Q: What does HSE06 on r2SCAN geometries give for an O atom (bonded to 1 In and 2 Zn; 2.90 Å from the defect) at an O vacancy (charge +2; the missing O was bonded to 3 In and 1 Zn; nearest metals Zn at 2.1 Å, In at 2.2 Å, In at 2.4 Å, In at 2.6 Å and In at 3.5 Å) in amorphous oxide with a metal composition of In:Ga:Zn = 2:1:3 (remark: such values missed their lab check; a learned potential made the glass; includes a lasting rearrangement of the glass)?
A: The ¹⁷O quadrupole coupling constant (C_Q) is 5.57 MHz.

Task: estimate the r2SCAN result for an O atom (bonded to 1 In and 3 Zn at 1.94 to 2.12 Å) in amorphous In-Zn mixed oxide with a molar In-to-Zn ratio of 1:5 (defect-free, quenched sample 6) (remark: such values missed their lab check; a learned potential made the glass).
Answer: ¹⁷O quadrupole coupling constant (C_Q) 2.16 MHz and EFG tensor asymmetry 0.40

Q: What does HSE06 on r2SCAN geometries give for an O atom (neighbours Ga at 1.79 Å (which has 4 O), Ga at 1.82 Å (5 O); 3.53 Å from the defect) at an O vacancy with one H 3.0 Å away (charge -1; as H on metal; the missing O was bonded to 2 Ga and 2 Zn; the metals nearest to the vacant site are Ga at 1.1 Å, Ga at 1.7 Å, Zn at 2.5 Å, Ga at 3.2 Å and Zn at 3.4 Å) in amorphous Ga-Zn mixed oxide with a molar Ga-to-Zn ratio of 2:1 (remark: such values missed their lab check; a learned potential made the glass; metals trap two of the electrons; includes a lasting rearrangement of the glass)?
A: The ¹⁷O quadrupole coupling constant (C_Q) is -4.85 MHz and the EFG tensor asymmetry is 0.74.

Task: estimate the r2SCAN result for an O atom (bonded to 1 In and 3 Ga; 2.87 Å from the defect) at an O vacancy (charge 0; the missing O was bonded to 2 In and 2 Ga; nearest metals In at 2.0 Å, Ga at 2.0 Å, Ga at 2.4 Å, In at 2.9 Å and In at 3.4 Å) in amorphous In-Ga oxide (In:Ga = 1:1) (remark: such values missed their lab check; a learned potential made the glass).
Answer: ¹⁷O quadrupole coupling constant (C_Q) 2.34 MHz and EFG tensor asymmetry 0.42

Task: estimate the LAK on r2SCAN geometries result for an O atom (bonded to 2 In and 1 Zn; to 2 In and 2 Zn without the defect; 2.98 Å from the defect) at an O vacancy holding one H (charge +1; as H on metal; the missing O was bonded to 1 In and 2 Zn; nearest metals Zn at 1.9 Å, Zn at 2.0 Å, In at 2.3 Å, Zn at 2.8 Å and Zn at 3.1 Å) in amorphous oxide with a metal composition of In:Ga:Zn = 5:1:6 (remark: such values missed their lab check; a learned potential made the glass; includes a lasting rearrangement of the glass; the sign means little, as η is near 1).
Answer: ¹⁷O quadrupole coupling constant (C_Q) 4.05 MHz

Task: estimate the LAK on r2SCAN geometries result for an O atom (bonded to 4 Zn; 3.10 Å from the defect) at an O vacancy holding one H (charge -1; as H on metal; the missing O was bonded to 2 Ga and 1 Zn; nearest metals Ga at 1.7 Å, Zn at 1.9 Å, Ga at 2.5 Å, Zn at 3.2 Å and Ga at 3.3 Å) in amorphous oxide with a metal composition of In:Ga:Zn = 1:3:6 (remark: such values missed their lab check; a learned potential made the glass; it may ionize in a larger cell; metals trap two of the electrons, and in HSE06 such forms are almost never as stable as charge +1).
Answer: ¹⁷O quadrupole coupling constant (C_Q) 1.32 MHz

Task: estimate the HSE06 on r2SCAN geometries result for an O atom (bonded to 3 In; 2.82 Å from the defect) at an O vacancy (charge 0; the missing O was bonded to 4 In; nearest metals In at 1.5 Å, In at 1.9 Å, In at 2.4 Å, In at 2.6 Å and In at 3.7 Å) in amorphous oxide with a metal composition of In:Ga:Zn = 10:1:1 (remark: such values missed their lab check; a learned potential made the glass; includes a lasting rearrangement of the glass).
Answer: ¹⁷O quadrupole coupling constant (C_Q) 4.55 MHz

Q: What does r2SCAN give for an O atom (bonded to 2 Ga and 1 Zn; 3.47 Å from the defect) at interstitial H (charge -1; as H on metal; nearest metals Zn at 1.7 Å, Zn at 1.7 Å, Ga at 3.1 Å, Ga at 3.2 Å and Ga at 3.4 Å) in amorphous Ga-Zn mixed oxide with a molar Ga-to-Zn ratio of 1:1 (remark: such values missed their lab check; a learned potential made the glass; usually not the lowest form at this charge)?
A: The ¹⁷O quadrupole coupling constant (C_Q) is 4.16 MHz and the EFG tensor asymmetry is 0.26.

Task: estimate the LAK on r2SCAN geometries result for an O atom (bonded to 2 In and 2 Zn; 3.84 Å from the defect) at interstitial H (charge -1; as a hydroxyl; nearest metals Zn at 2.3 Å, Zn at 2.4 Å, In at 2.8 Å, Zn at 3.0 Å and In at 3.0 Å) in amorphous In-Zn mixed oxide with a molar In-to-Zn ratio of 1:2 (remark: such values missed their lab check; a learned potential made the glass; it may ionize in a larger cell; metals trap two of the electrons, and in HSE06 such forms are almost never as stable as charge +1; the sign means little, as η is near 1).
Answer: ¹⁷O quadrupole coupling constant (C_Q) 2.01 MHz

Task: estimate the HSE06 on r2SCAN geometries result for an O atom (bonded to 1 In and 3 Zn at 1.92 to 2.08 Å) in amorphous In-Zn mixed oxide with a molar In-to-Zn ratio of 1:1 (defect-free, quenched sample 5) (remark: such values missed their lab check; a learned potential made the glass).
Answer: ¹⁷O quadrupole coupling constant (C_Q) 3.46 MHz

Q: What does HSE06 on r2SCAN geometries give for an O atom (neighbours Zn at 1.89 Å (which has 4 O), In at 2.19 Å (6 O), In at 2.21 Å (5 O), In at 2.27 Å (5 O); 3.0 Å from the defect) at an O vacancy (charge 0; the missing O was bonded to 3 In and 1 Zn; nearest metals In at 2.0 Å, In at 2.1 Å, Zn at 2.5 Å, In at 2.7 Å and Zn at 2.9 Å) in amorphous In-Ga-Zn oxide (In:Ga:Zn = 3:1:1) (remark: such values missed their lab check; a learned potential made the glass; it may ionize in a larger cell; the sign means little, as η is near 1)?
A: The ¹⁷O quadrupole coupling constant (C_Q) is 1.83 MHz and the EFG tensor asymmetry is 0.93.

Q: What does LAK on r2SCAN geometries give for an O atom (bonded to 4 In; 3.36 Å from the defect) at interstitial H (charge -1; as a hydroxyl; nearest metals In at 2.5 Å, In at 2.6 Å, In at 2.7 Å, In at 2.9 Å and In at 3.0 Å) in amorphous In2O3 (remark: such values missed their lab check; a learned potential made the glass; it may ionize in a larger cell; metals trap two of the electrons, and in HSE06 such forms are almost never as stable as charge +1)?
A: The ¹⁷O quadrupole coupling constant (C_Q) is 2.39 MHz.

Q: What does r2SCAN give for an O atom (bonded to 1 In, 1 Ga and 1 Zn; 3.81 Å from the defect) at interstitial H (charge -1; as a hydroxyl; nearest metals Zn at 2.4 Å, Zn at 2.5 Å, Zn at 2.5 Å, Ga at 2.5 Å and Zn at 2.9 Å) in amorphous oxide with a metal composition of In:Ga:Zn = 1:1:2 (remark: such values missed their lab check; a learned potential made the glass; it may ionize in a larger cell; metals trap two of the electrons, and in HSE06 such forms are almost never as stable as charge +1)?
A: The ¹⁷O quadrupole coupling constant (C_Q) is 4.29 MHz and the EFG tensor asymmetry is 0.48.

Task: estimate the r2SCAN result for an O atom (bonded to 3 Ga; 2.96 Å from the defect) at an O vacancy (charge +2; the missing O was bonded to 3 Ga; nearest metals Ga at 1.4 Å, Ga at 2.0 Å, Ga at 2.3 Å, Ga at 2.7 Å and Ga at 3.3 Å) in am-Ga2O3 (remark: such values missed their lab check; a learned potential made the glass).
Answer: ¹⁷O quadrupole coupling constant (C_Q) 4.95 MHz and EFG tensor asymmetry 0.19

Task: estimate the r2SCAN result for an O atom (bonded to 2 In and 2 Ga; 3.71 Å from the defect) at interstitial H (charge -1; as H on metal; nearest metals Ga at 1.5 Å, In at 2.2 Å, Ga at 2.7 Å, Ga at 3.1 Å and Ga at 3.2 Å) in amorphous In-Ga mixed oxide with a molar In-to-Ga ratio of 1:5 (remark: such values missed their lab check; a learned potential made the glass; usually not the lowest form at this charge).
Answer: ¹⁷O quadrupole coupling constant (C_Q) -1.75 MHz and EFG tensor asymmetry 0.61

Task: estimate the HSE06 on r2SCAN geometries result for an O atom (bonded to 1 In and 2 Ga; 3.33 Å from the defect) at an O vacancy with one H 2.7 Å away (charge -1; as H on metal; the missing O was bonded to 2 In and 1 Zn; the metals nearest to the vacant site are Zn at 1.7 Å, In at 1.7 Å, In at 2.3 Å, Zn at 3.2 Å and In at 3.3 Å) in amorphous InGaZnO4 of low density (5.53 g/cm³) (remark: such values missed their lab check; a learned potential made the glass; metals trap two of the electrons, and in HSE06 such forms are almost never as stable as charge +1).
Answer: ¹⁷O quadrupole coupling constant (C_Q) 5.75 MHz

Q: What does r2SCAN give for an O atom (bonded to 3 In and 1 Ga; 3.18 Å from the defect) at interstitial H (charge -1; as H on metal; nearest metals Ga at 1.6 Å, Ga at 2.0 Å, Ga at 2.9 Å, Ga at 3.0 Å and In at 3.1 Å) in amorphous In-Ga oxide (In:Ga = 1:2) (remark: such values missed their lab check; a learned potential made the glass; usually not the lowest form at this charge; the sign means little, as η is near 1)?
A: The ¹⁷O quadrupole coupling constant (C_Q) is 2.10 MHz and the EFG tensor asymmetry is 0.93.

Q: What does LAK on r2SCAN geometries give for an O atom (bonded to 3 Ga; 3.43 Å from the defect) at interstitial H (charge -1; as a hydroxyl; nearest metals Ga at 2.5 Å, Ga at 2.8 Å, Ga at 2.8 Å, Ga at 2.8 Å and Zn at 3.2 Å) in amorphous Ga-Zn oxide (Ga:Zn = 5:1) (remark: such values missed their lab check; a learned potential made the glass; metals trap two of the electrons)?
A: The ¹⁷O quadrupole coupling constant (C_Q) is 3.72 MHz.

Task: estimate the LAK on r2SCAN geometries result for an O atom (bonded to 2 In and 2 Zn; to 1 In and 2 Zn without the defect; 3.49 Å from the defect) at an O vacancy holding one H (charge +1; as H on metal; the missing O was bonded to 1 Ga and 3 Zn; nearest metals Zn at 2.0 Å, Zn at 2.2 Å, Ga at 2.3 Å, Zn at 2.7 Å and Zn at 3.3 Å) in amorphous oxide with a metal composition of In:Ga:Zn = 2:1:2 (remark: such values missed their lab check; a learned potential made the glass).
Answer: ¹⁷O quadrupole coupling constant (C_Q) 1.96 MHz

Task: estimate the r2SCAN result for an O atom (neighbours Zn at 1.88 Å (which has 4 O), In at 2.03 Å (5 O), In at 2.08 Å (5 O); 2.62 Å from the defect) at an O vacancy holding one H (charge +1; as H on metal; the missing O was bonded to 3 In; nearest metals In at 2.0 Å, In at 2.3 Å, In at 2.3 Å, Zn at 3.0 Å and In at 3.4 Å) in amorphous In-Zn mixed oxide with a molar In-to-Zn ratio of 5:1 (remark: such values missed their lab check; a learned potential made the glass).
Answer: ¹⁷O quadrupole coupling constant (C_Q) 4.16 MHz and EFG tensor asymmetry 0.54

Task: estimate the r2SCAN result for an O atom (bonded to 2 Ga and 1 Zn at 1.86 to 2.01 Å) in amorphous Ga-Zn mixed oxide with a molar Ga-to-Zn ratio of 1:2 (defect-free, quenched sample 7) (remark: such values missed their lab check; a learned potential made the glass).
Answer: ¹⁷O quadrupole coupling constant (C_Q) 6.18 MHz and EFG tensor asymmetry 0.20

Task: estimate the LAK on r2SCAN geometries result for an O atom (bonded to 1 In and 3 Zn; 2.78 Å from the defect) at interstitial H (charge -1; as a hydroxyl; nearest metals Ga at 2.2 Å, Zn at 2.4 Å, Zn at 2.5 Å, Ga at 2.5 Å and Zn at 2.6 Å) in amorphous oxide with a metal composition of In:Ga:Zn = 1:2:1 (remark: such values missed their lab check; a learned potential made the glass; metals trap two of the electrons, and in HSE06 such forms are almost never as stable as charge +1; includes a lasting rearrangement of the glass).
Answer: ¹⁷O quadrupole coupling constant (C_Q) -1.82 MHz

Task: estimate the HSE06 on r2SCAN geometries result for an O atom (of a hydroxyl; neighbours Ga at 2.05 Å (which has 6 O), In at 2.15 Å (6 O); H at 0.973 Å; 0.97 Å from the defect) at interstitial H (charge +1; as a hydroxyl; nearest metals Ga at 2.2 Å, In at 2.6 Å, In at 3.0 Å, Ga at 3.1 Å and In at 3.2 Å) in amorphous In-Ga mixed oxide with a molar In-to-Ga ratio of 3:1 (remark: such values missed their lab check; a learned potential made the glass; the sign means little, as η is near 1).
Answer: ¹⁷O quadrupole coupling constant (C_Q) 6.09 MHz and EFG tensor asymmetry 0.88

Q: What does r2SCAN give for an O atom (bonded to 1 In, 1 Ga and 1 Zn; 3.52 Å from the defect) at an O vacancy holding one H (charge +1; as H on metal; the missing O was bonded to 3 In; nearest metals In at 2.0 Å, In at 2.5 Å, In at 3.2 Å, In at 3.3 Å and Ga at 3.5 Å) in amorphous In-Ga-Zn oxide (In:Ga:Zn = 3:2:1) (remark: such values missed their lab check; a learned potential made the glass)?
A: The ¹⁷O quadrupole coupling constant (C_Q) is 4.91 MHz and the EFG tensor asymmetry is 0.27.